* beta-gallium oxide (C2/m, monoclinic), point defect Al$_{\mathrm{Ga}}$, Ga position with tetrahedral coordination, charge-neutral, orientation average: PBEsol (partly with r2SCAN force constants) + T-matrix and Boltzmann transport (remark: the same calculation in r2SCAN missed its lab check) defect concentration giving Δκ$_{L}$/κ$_{L}$,0 = −10% at room temperature 2.9e+20 cm^-3
* wurtzite AlN (P63mc), H on N's site, charge -1, 1 unpaired electron, H relaxed off the site, like an interstitial beside a vacancy, no free-carrier scattering, averaged over directions: HSE06 (partly with r2SCAN force constants) + T-matrix and Boltzmann transport (remark: the same calculation in r2SCAN missed its lab check on dopants that give free carriers; the defect's scattering is probably a little low; leaves out scattering by the defect's spin or reorientation; the change in the bonds probably reaches beyond the atoms calculated; from a small supercell, whose images affect the defect strongly; rough, as a distortion around the defect is nearly unstable) defect concentration giving Δκ$_{L}$/κ$_{L}$,0 = −10% at room temperature 2.1e+18 cm^-3, defect concentration giving Δκ$_{L}$/κ$_{L}$,0 = −50% at room temperature 3.3e+19 cm^-3
* 3C-SiC (F-43m), H on C's site, neutral, 1 unpaired electron, H relaxed off the site: HSE06 (partly with r2SCAN force constants) + T-matrix and Boltzmann transport (remark: the same calculation in r2SCAN missed its lab check; leaves out scattering by the defect's spin or reorientation; may not be converged in the phonon mesh; from a small supercell, whose images affect the defect strongly) defect concentration giving Δκ$_{L}$/κ$_{L}$,0 = −10% at room temperature 2e+18 cm^-3, defect concentration giving Δκ$_{L}$/κ$_{L}$,0 = −50% at room temperature 3.5e+19 cm^-3
* β-Si3N4 (P63/m), Nb on Si's site, charge +1, no free-carrier scattering, averaged over directions: r2SCAN + T-matrix and Boltzmann transport (remark: this method missed its lab check on dopants that give free carriers; the defect's scattering is probably a little low; may not be converged in the phonon mesh; this method makes the pure crystal's conductivity far too high; a defect's relative effect may be much too large) defect concentration giving Δκ$_{L}$/κ$_{L}$,0 = −10% at room temperature 3e+18 cm^-3, defect concentration giving Δκ$_{L}$/κ$_{L}$,0 = −50% at room temperature 4.7e+19 cm^-3
* c-boron nitride, point defect As$_{\mathrm{B}}$, defect charge +1, spin moment 1 μ$_{B}$, phonon-electron scattering not included: PBEsol (partly with r2SCAN force constants) + T-matrix and Boltzmann transport (remark: the same calculation in r2SCAN missed its lab check on dopants that give free carriers; the defect's scattering is probably a little low; leaves out scattering by the defect's spin or reorientation; from a small supercell, whose images affect the defect strongly) defect concentration giving Δκ$_{L}$/κ$_{L}$,0 = −10% at room temperature 2.4e+18 cm^-3, defect concentration giving Δκ$_{L}$/κ$_{L}$,0 = −50% at room temperature 4.5e+19 cm^-3
* zinc-blende AlAs (F-43m), Co on Al's site, charge -1, 3 unpaired electrons, no free-carrier scattering: r2SCAN + T-matrix and Boltzmann transport (remark: this method missed its lab check on dopants that give free carriers; the defect's scattering is probably a little low; leaves out scattering by the defect's spin or reorientation) defect concentration giving Δκ$_{L}$/κ$_{L}$,0 = −10% at room temperature 1.3e+19 cm^-3, defect concentration giving Δκ$_{L}$/κ$_{L}$,0 = −50% at room temperature 1.8e+20 cm^-3
* corundum (alumina), point defect Ba$_{\mathrm{Al}}$, charge state -1, off-center Ba, phonon-carrier scattering neglected, directionally averaged: r2SCAN + T-matrix and Boltzmann transport (remark: this method missed its lab check on dopants that give free carriers; the defect's scattering is probably a little low) defect concentration giving Δκ$_{L}$/κ$_{L}$,0 = −10% at room temperature 1.4e+19 cm^-3, defect concentration giving Δκ$_{L}$/κ$_{L}$,0 = −50% at room temperature 2.4e+20 cm^-3
* zinc-blende boron phosphide (F$\bar{4}$3m, cubic), point defect O$_{\mathrm{i}}$, zero net charge: r2SCAN + T-matrix and Boltzmann transport (remark: this method missed its lab check; rough, as an atom is too loosely held to be harmonic) defect concentration giving Δκ$_{L}$/κ$_{L}$,0 = −10% at room temperature 5.7e+18 cm^-3, defect concentration giving Δκ$_{L}$/κ$_{L}$,0 = −50% at room temperature 1e+20 cm^-3
* diamond (carbon), point defect Fe$_{\mathrm{i}}$, charge state 0, 2 unpaired spins: PBEsol (partly with r2SCAN force constants) + T-matrix and Boltzmann transport (remark: the same calculation in r2SCAN missed its lab check; leaves out scattering by the defect's spin or reorientation; from a small supercell, whose images affect the defect strongly) defect concentration giving Δκ$_{L}$/κ$_{L}$,0 = −10% at room temperature 9e+17 cm^-3, defect concentration giving Δκ$_{L}$/κ$_{L}$,0 = −50% at room temperature 1.2e+19 cm^-3
* GaAs (gallium arsenide), point defect C$_{\mathrm{Ga}}$, uncharged, spin magnetic moment 1 μ$_{B}$: PBEsol (partly with r2SCAN force constants) + T-matrix and Boltzmann transport (remark: the same calculation in r2SCAN missed its lab check; leaves out scattering by the defect's spin or reorientation; the change in the bonds probably reaches beyond the atoms calculated; from a small supercell, whose images affect the defect strongly) defect concentration giving Δκ$_{L}$/κ$_{L}$,0 = −10% at room temperature 2.4e+19 cm^-3, defect concentration giving Δκ$_{L}$/κ$_{L}$,0 = −50% at room temperature 3.7e+20 cm^-3
* GaN (gallium nitride), point defect Mo$_{\mathrm{Ga}}$, defects of charge +3, no scattering by free electrons or holes, mean over crystal directions: PBEsol (partly with r2SCAN force constants) + T-matrix and Boltzmann transport (remark: the same calculation in r2SCAN missed its lab check on dopants that give free carriers; the defect's scattering is probably a little low; from a small supercell, whose images affect the defect strongly) defect concentration giving Δκ$_{L}$/κ$_{L}$,0 = −10% at room temperature 5.7e+18 cm^-3, defect concentration giving Δκ$_{L}$/κ$_{L}$,0 = −50% at room temperature 1.1e+20 cm^-3
* MgO (magnesium oxide), point defect Ni$_{\mathrm{Mg}}$, charge state 0, 2 unpaired spins: HSE06 (partly with r2SCAN force constants) + T-matrix and Boltzmann transport (remark: the same calculation in r2SCAN missed its lab check; leaves out scattering by the defect's spin or reorientation) defect concentration giving Δκ$_{L}$/κ$_{L}$,0 = −10% at room temperature 6.2e+19 cm^-3
* bixbyite In2O3 (Ia-3), Au on In's site, S6-symmetric In site, charge +2, no free-carrier scattering: HSE06 (partly with r2SCAN force constants) + T-matrix and Boltzmann transport (remark: the same calculation in r2SCAN missed its lab check on dopants that give free carriers; the defect's scattering is probably a little low) defect concentration giving Δκ$_{L}$/κ$_{L}$,0 = −10% at room temperature 1.2e+20 cm^-3
* zinc-blende GeSi (F-43m), Fe on Ge's site, ordered model, neutral: PBEsol (partly with r2SCAN force constants) + T-matrix and Boltzmann transport (remark: the same calculation in r2SCAN missed its lab check; from a small supercell, whose images affect the defect strongly; the real, disordered material conducts heat much less well) defect concentration giving Δκ$_{L}$/κ$_{L}$,0 = −10% at room temperature 1.5e+19 cm^-3, defect concentration giving Δκ$_{L}$/κ$_{L}$,0 = −50% at room temperature 2e+20 cm^-3
* InP (indium phosphide), point defect H$_{\mathrm{P}}$, charge state 0, optimized geometry with off-center H, similar to an interstitial-vacancy complex: HSE06 (partly with r2SCAN force constants) + T-matrix and Boltzmann transport (remark: the same calculation in r2SCAN missed its lab check) defect concentration giving Δκ$_{L}$/κ$_{L}$,0 = −10% at room temperature 8.5e+17 cm^-3, defect concentration giving Δκ$_{L}$/κ$_{L}$,0 = −50% at room temperature 1.6e+19 cm^-3
* diamond-cubic Ge (Fd-3m), O on Ge's site, charge -1, 1 unpaired electron, O relaxed off the site, like an interstitial beside a vacancy, no free-carrier scattering: r2SCAN + T-matrix and Boltzmann transport (remark: this method missed its lab check on dopants that give free carriers; leaves out scattering by the defect's spin or reorientation; rough, as an atom is too loosely held to be harmonic) defect concentration giving Δκ$_{L}$/κ$_{L}$,0 = −10% at room temperature 2.7e+18 cm^-3, defect concentration giving Δκ$_{L}$/κ$_{L}$,0 = −50% at room temperature 4.7e+19 cm^-3
* ZnInGaO$_{4}$ (indium gallium zinc oxide) (R3m, rhombohedral), point defect Cr$_{\mathrm{Zn}}$, ordered structure, charge state +2, 2 unpaired electrons, phonon-carrier scattering neglected, directionally averaged: HSE06 (partly with r2SCAN force constants) + T-matrix and Boltzmann transport (remark: the same calculation in r2SCAN missed its lab check on dopants that give free carriers; the defect's scattering is probably a little low; leaves out scattering by the defect's spin or reorientation; the real, disordered material conducts heat much less well) defect concentration giving Δκ$_{L}$/κ$_{L}$,0 = −10% at room temperature 5e+19 cm^-3
* Si (silicon), interstitial vanadium, q = +2, 2S = 3, no scattering by free electrons or holes: r2SCAN + T-matrix and Boltzmann transport (remark: this method missed its lab check on dopants that give free carriers; leaves out scattering by the defect's spin or reorientation) defect concentration giving Δκ$_{L}$/κ$_{L}$,0 = −10% at room temperature 1.2e+19 cm^-3, defect concentration giving Δκ$_{L}$/κ$_{L}$,0 = −50% at room temperature 1.7e+20 cm^-3
* AlSb (aluminum antimonide), point defect Zn$_{\mathrm{Al}}$, charge state -1, free-carrier scattering neglected: r2SCAN + T-matrix and Boltzmann transport (remark: this method missed its lab check on dopants that give free carriers; the defect's scattering is probably a little low) defect concentration giving Δκ$_{L}$/κ$_{L}$,0 = −10% at room temperature 1.4e+19 cm^-3, defect concentration giving Δκ$_{L}$/κ$_{L}$,0 = −50% at room temperature 2.2e+20 cm^-3
* cubic BAs (F-43m), Ge on B's site, charge +1, no free-carrier scattering: PBEsol (partly with r2SCAN force constants) + T-matrix and Boltzmann transport (remark: the same calculation in r2SCAN missed its lab check on dopants that give free carriers; from a small supercell, whose images affect the defect strongly) defect concentration giving Δκ$_{L}$/κ$_{L}$,0 = −10% at room temperature 7.8e+17 cm^-3, defect concentration giving Δκ$_{L}$/κ$_{L}$,0 = −50% at room temperature 9.1e+18 cm^-3